First-principles data

We ran BEEF-vdW on RbFeMo2O8 (P-3m1) and found that its enthalpy of formation is -1.94 eV/atom.